Calculations on a Sn atom occupying an Ir lattice site in B2 IrAl (1 in every 16 substituted) with HSE06 yield an energy of substitution of 5.5 eV.
With r2SCAN+SOC, we obtain for a Sr atom occupying a Sc lattice site in AlB2-type scandium diboride (1 in every 8 substituted) an energy of substitution of 4.8 eV.
With PET-OMat-S (machine-learned potential), we obtain for a Re atom occupying a vanadium lattice site in D022 vanadium trialuminide (1 in every 9 substituted) an energy of substitution of 0.3 eV.
With r²SCAN, we obtain for a Pt atom occupying a Co lattice site in CoNi<sub>2</sub>Zn (space group I4/mmm) (1 in every 8 substituted) an energy of substitution of -0.5 eV.
Calculations on a Sc atom occupying a La lattice site (site 1 of 2) in triclinic La<sub>2</sub>W<sub>2</sub>O<sub>9</sub> (1 in every 4 substituted) with HSE06 yield an energy of substitution of 2.0 eV.
With r²SCAN, we obtain for a Ca atom occupying a Mg lattice site in MgNi<sub>2</sub>O<sub>4</sub> (space group I4<sub>1</sub>/amd) (1 in every 4 substituted) (remark: doubtful) an energy of substitution of 0.0 eV.
Calculations on Hf substituting for Mg in wurtzite MgTe (space group P63mc) (1 in 18) with GGA-PBEsol yield an energy of substitution of 3.1 eV.
With LDA, we obtain for a Bi atom occupying a Sn lattice site in AuSnInSe<sub>3</sub> (space group Cmcm) (1 in every 6 substituted) (remark: doubtful: it includes the strain energy of another functional's geometry) an energy of substitution of 0.7 eV.
Calculations on a Te atom occupying a Se lattice site in zinc aluminum selenide (space group I4<sub>1</sub>/amd) (1 in every 32 substituted) with MACE-MPA-0 (machine-learned potential) yield an energy of substitution of 1.0 eV.
Calculations on Sr substituting for Ca in 6R-CaSi2 (space group R-3m) (1 in 8) with HSE06 (remark: doubtful: it includes the strain energy of another functional's geometry) yield an energy of substitution of 0.1 eV.
With MACE-MPA-0 (machine-learned potential), we obtain for a Nb atom occupying a Cr lattice site in CrIr<sub>3</sub> (space group Pm-3m) (1 in every 8 substituted) an energy of substitution of -1.1 eV.
With r²SCAN, we obtain for Cl substituting for F in K3SeO4F (space group I4/mcm) (1 in 4) an energy of substitution of 1.7 eV.
With r2SCAN+SOC, we obtain for a Se atom occupying a S lattice site in Y<sub>2</sub>TeS (space group P6<sub>3</sub>/mmc) (1 in every 8 substituted) an energy of substitution of 0.6 eV.
With LDA, we obtain for a Zn atom occupying an In lattice site (site 3 of 3) in In<sub>3</sub>Ga<sub>3</sub>AlP<sub>7</sub> (space group R3m) (1 in every 9 substituted) (remark: doubtful: it includes the strain energy of another functional's geometry) an energy of substitution of 0.3 eV.
With r2SCAN+D3(BJ), we obtain for a Zn atom occupying an In lattice site (site 2 of 2) in ε-indium monoselenide (1 in every 16 substituted) (remark: doubtful) an energy of substitution of 0.7 eV.
Calculations on an Al atom occupying a Si lattice site in barium disilicide (space group P4<sub>3</sub>32) (1 in every 32 substituted) with optB88-vdW (remark: doubtful: it includes the strain energy of another functional's geometry) yield an energy of substitution of 0.2 eV.
With HSE06, we obtain for In substituting for Zn in ZnN6 (space group P1) (1 in 4) an energy of substitution of 1.8 eV.
With PET-OMat-S (machine-learned potential), we obtain for a Se atom occupying a P lattice site in BaScP<sub>2</sub>O<sub>8</sub> (space group P-3m1) (1 in every 6 substituted) an energy of substitution of 4.9 eV.
Calculations on a Ta atom occupying a Zr lattice site (site 3 of 3) in HfZr<sub>3</sub>S<sub>6</sub>Se<sub>2</sub> (space group P2/m) (1 in every 6 substituted) with r2SCAN+D3(BJ) yield an energy of substitution of 2.2 eV.
Calculations on Te substituting for Se (6-fold site) in Sc6ZrSe8 (space group I4/mmm) (1 in 16) with PET-MAD-S 1.6 (machine-learned potential) yield an energy of substitution of 1.5 eV.
Calculations on a Ge atom occupying a Sb lattice site in TiPd<sub>2</sub>Sb (space group P4/mmm) (1 in every 8 substituted) with r²SCAN yield an energy of substitution of 0.2 eV.
Calculations on an In atom occupying a Si lattice site in Fe<sub>3</sub>Al<sub>2</sub>Si (space group P-3m1) (1 in every 9 substituted) with r²SCAN (remark: doubtful) yield an energy of substitution of 1.7 eV.
With GGA-PBEsol, we obtain for an In atom occupying a Sn lattice site (4-fold site) in Sr<sub>2</sub>Zn<sub>4</sub>GaSn<sub>3</sub> (space group P-4m2) (1 in every 12 substituted) an energy of substitution of 0.2 eV.
Calculations on Ga substituting for Al (next to 12 Ti) in Ti8Al3 (space group C2/m) (1 in 9) with BEEF-vdW (remark: doubtful: it includes the strain energy of another functional's geometry) yield an energy of substitution of -0.2 eV.